## NiPdSi [P-62m]
OFR2 results
remark: doubtful: the cell and its end members may not have kept one structure
mixing energy relative to Pd₂Si and Ni₂Si in the P6̄2m structure: 117.9 meV atom⁻¹